a FeNi15Cu4(001) slab [P21/m] was studied in r2SCAN meta-GGA, where its specific surface energy equals 1.89 J/m^2.